First-principles data

amorphous InGaZnO4, O atom (bonded to 2 In and 1 Zn; 2.95 Å from the defect) at an O vacancy holding one H (charge +1; as H on metal; the missing O was bonded to 1 In, 1 Ga and 2 Zn; nearest metals Ga at 2.0 Å, Zn at 2.2 Å, Zn at 2.4 Å, In at 3.0 Å and Ga at 3.1 Å); r²SCAN (remark: not checked against measurements; a learned potential made the glass; without the cell's charged background, about 0.2 eV higher per unit of positive charge; with the core hole its sign may differ); initial-state oxygen 1s core-electron binding energy minus its mean value in the film without defects -0.86 eV; change in the atom's initial-state O 1s binding energy on introducing the defect 0.20 eV